| compound | space group | system | method | average DOS within approximately ±0.2 eV of the Fermi level [states/eV per atom] |
|---|---|---|---|---|
| HfNiAs<sub>2</sub> | - | thin (100)-oriented layer, ca. 10 Å thick, in the ordered crystal's own setting, outermost As sites occupied by P | r2SCAN | 0.694 |
| WNb | Cmmm | (0 1 0) slab, 4.5 Å thick film | HSE06 | 0.783 |
| Ga<sub>2</sub>PdHf<sub>6</sub> | P-62m | - | mBEEF | 0.926 |
| PdNb | P4/mmm | (1 1 0) slab, 9.8 Å thick film | r2SCAN | 0.939 |